Simulation summary

Q: What does HSE06 hybrid DFT give for ruthenium in an interstitial position in ordered AlSb0.75As0.25 (P-43m) (atomically ordered alloy)?
A: The Ru–Al nearest-neighbour bond length for charge +2 is 2.73 Å and the Ru–Al nearest-neighbour bond length for charge +1 is 2.70 Å.